We ran DFT-HSE06 on N on B's site next to O on N's site in h-BN (P63/mmc) (at the measured lattice, charge -1, Cs symmetry) and found that its mean distance from O to 2 B neighbours (for the defect's O) is 1.372 Å and its mean distance from N to 2 N neighbours (for the defect's N) is 1.454 Å.